{"formula": "Mg2AuN", "sg": "R-3m", "xc": "r2SCAN", "rigidity modulus [GPa]": 39.4, "modulus of elasticity [GPa]": 104, "Poisson coefficient": 0.32, "calculated density [g/cm^3]": 7.46, "incompressibility K [GPa]": 94.1, "universal elastic anisotropy index": 0.48}
{"formula": "Mn₃Fe", "sg": "Immm", "xc": "r2SCAN", "rigidity modulus [GPa]": 76.6, "modulus of elasticity [GPa]": 180, "Poisson coefficient": 0.17, "calculated density [g/cm^3]": 7.28, "incompressibility K [GPa]": 90.2, "universal elastic anisotropy index": 1.6}
{"formula": "MgSiF₆ (magnesium fluorosilicate)", "sg": "R3̄", "xc": "r2SCAN", "rigidity modulus [GPa]": 44.7, "modulus of elasticity [GPa]": 91.9, "Poisson coefficient": 0.03, "calculated density [g/cm^3]": 3.08, "incompressibility K [GPa]": 27.3, "universal elastic anisotropy index": 2.5}
{"formula": "NdPtSn", "sg": "P6̄2m", "xc": "r2SCAN", "rigidity modulus [GPa]": 53.2, "modulus of elasticity [GPa]": 137, "Poisson coefficient": 0.29, "calculated density [g/cm^3]": 11, "incompressibility K [GPa]": 110, "universal elastic anisotropy index": 0.13}
{"formula": "C26H46Si2", "sg": "P-1", "xc": "r2SCAN+rVV10", "rigidity modulus [GPa]": 5.9, "modulus of elasticity [GPa]": 15.0, "Poisson coefficient": 0.27, "calculated density [g/cm^3]": 1.11, "incompressibility K [GPa]": 10.2, "universal elastic anisotropy index": 1.4}
{"formula": "Sc3MnGa3Ge2", "sg": "P-62m", "xc": "r2SCAN", "rigidity modulus [GPa]": 60.5, "modulus of elasticity [GPa]": 150, "Poisson coefficient": 0.24, "calculated density [g/cm^3]": 5.79, "incompressibility K [GPa]": 94.4, "universal elastic anisotropy index": 0.25}
{"formula": "Sr5Mg4Ga4", "sg": "I4/m", "xc": "r2SCAN", "rigidity modulus [GPa]": 14.8, "modulus of elasticity [GPa]": 38.5, "Poisson coefficient": 0.30, "calculated density [g/cm^3]": 3.58, "incompressibility K [GPa]": 31.6, "universal elastic anisotropy index": 3.7}
{"formula": "Ca₂ZrWO₆", "sg": "P2₁/c", "xc": "r2SCAN+U", "rigidity modulus [GPa]": 79.4, "modulus of elasticity [GPa]": 206, "Poisson coefficient": 0.30, "calculated density [g/cm^3]": 5.99, "incompressibility K [GPa]": 170, "universal elastic anisotropy index": 0.55}
{"formula": "C₁₂H₈Cl₂N₂Pb", "sg": "C2/c", "xc": "r2SCAN+rVV10", "rigidity modulus [GPa]": 4.2, "modulus of elasticity [GPa]": 11.4, "Poisson coefficient": 0.35, "calculated density [g/cm^3]": 2.45, "incompressibility K [GPa]": 11.3, "universal elastic anisotropy index": 4.0}
{"formula": "BaCe2O4", "sg": "Pnma", "xc": "r2SCAN+U", "rigidity modulus [GPa]": 45.6, "modulus of elasticity [GPa]": 118, "Poisson coefficient": 0.30, "calculated density [g/cm^3]": 6.54, "incompressibility K [GPa]": 93.6, "universal elastic anisotropy index": 0.20}
{"formula": "Ca₈N₄S", "sg": "F4̄3m", "xc": "r2SCAN", "rigidity modulus [GPa]": 16.0, "modulus of elasticity [GPa]": 43.8, "Poisson coefficient": 0.37, "calculated density [g/cm^3]": 2.33, "incompressibility K [GPa]": 54.5, "universal elastic anisotropy index": 2.7}
{"formula": "LaY₂Au₂Zn₂Si₄", "sg": "Immm", "xc": "r2SCAN", "rigidity modulus [GPa]": 61.4, "modulus of elasticity [GPa]": 153, "Poisson coefficient": 0.25, "calculated density [g/cm^3]": 7.29, "incompressibility K [GPa]": 99.5, "universal elastic anisotropy index": 0.10}
{"formula": "NiRuSi₂", "sg": "P2₁", "xc": "r2SCAN", "rigidity modulus [GPa]": 106, "modulus of elasticity [GPa]": 276, "Poisson coefficient": 0.30, "calculated density [g/cm^3]": 7.47, "incompressibility K [GPa]": 230, "universal elastic anisotropy index": 0.16}
{"formula": "Nb₄Mn₃Fe", "sg": "Pmmm", "xc": "r2SCAN", "rigidity modulus [GPa]": 89.5, "modulus of elasticity [GPa]": 236, "Poisson coefficient": 0.32, "calculated density [g/cm^3]": 8.61, "incompressibility K [GPa]": 219, "universal elastic anisotropy index": 0.39}
{"formula": "Ca₂RhSn₂", "sg": "C2/m", "xc": "r2SCAN", "rigidity modulus [GPa]": 25.3, "modulus of elasticity [GPa]": 66.3, "Poisson coefficient": 0.31, "calculated density [g/cm^3]": 5.48, "incompressibility K [GPa]": 58.5, "universal elastic anisotropy index": 0.17}
{"formula": "ScAg₂Au₈", "sg": "C2/m", "xc": "r2SCAN", "rigidity modulus [GPa]": 33.7, "modulus of elasticity [GPa]": 93.4, "Poisson coefficient": 0.39, "calculated density [g/cm^3]": 15.7, "incompressibility K [GPa]": 137, "universal elastic anisotropy index": 0.75}
{"formula": "C₈H₁₈N₂O₁₂Se₂V₂", "sg": "P1̄", "xc": "r2SCAN+U+rVV10", "rigidity modulus [GPa]": 8.3, "modulus of elasticity [GPa]": 22.4, "Poisson coefficient": 0.35, "calculated density [g/cm^3]": 2.26, "incompressibility K [GPa]": 21.8, "universal elastic anisotropy index": 6.1}
{"formula": "SrMnCuAs₂", "sg": "I4̄m2", "xc": "r2SCAN", "rigidity modulus [GPa]": 26.0, "modulus of elasticity [GPa]": 68.0, "Poisson coefficient": 0.31, "calculated density [g/cm^3]": 5.74, "incompressibility K [GPa]": 58.5, "universal elastic anisotropy index": 0.78}
{"formula": "V₆RuRh", "sg": "Cmmm", "xc": "r2SCAN", "rigidity modulus [GPa]": 91.7, "modulus of elasticity [GPa]": 243, "Poisson coefficient": 0.33, "calculated density [g/cm^3]": 8.02, "incompressibility K [GPa]": 235, "universal elastic anisotropy index": 0.53}
{"formula": "CuZn₂AlTe₄", "sg": "I4̄2m", "xc": "r2SCAN+rVV10", "rigidity modulus [GPa]": 26.2, "modulus of elasticity [GPa]": 67.8, "Poisson coefficient": 0.30, "calculated density [g/cm^3]": 5.51, "incompressibility K [GPa]": 55.3, "universal elastic anisotropy index": 0.71}
{"formula": "Mg₃Pt₂", "sg": "Immm", "xc": "r2SCAN", "rigidity modulus [GPa]": 39.8, "modulus of elasticity [GPa]": 105, "Poisson coefficient": 0.32, "calculated density [g/cm^3]": 8.69, "incompressibility K [GPa]": 96.3, "universal elastic anisotropy index": 0.86}
{"formula": "Sc₄Ag₃Au₂", "sg": "P3̄m1", "xc": "r2SCAN", "rigidity modulus [GPa]": 20.2, "modulus of elasticity [GPa]": 56.5, "Poisson coefficient": 0.40, "calculated density [g/cm^3]": 8.50, "incompressibility K [GPa]": 91.4, "universal elastic anisotropy index": 3.1}
{"formula": "Mn3Al4Si2", "sg": "C2", "xc": "r2SCAN", "rigidity modulus [GPa]": 85.1, "modulus of elasticity [GPa]": 195, "Poisson coefficient": 0.14, "calculated density [g/cm^3]": 4.69, "incompressibility K [GPa]": 90.4, "universal elastic anisotropy index": 0.48}
{"formula": "La₃AlS₆", "sg": "Cmc2₁", "xc": "r2SCAN+rVV10", "rigidity modulus [GPa]": 25.0, "modulus of elasticity [GPa]": 66.3, "Poisson coefficient": 0.33, "calculated density [g/cm^3]": 4.08, "incompressibility K [GPa]": 63.9, "universal elastic anisotropy index": 0.26}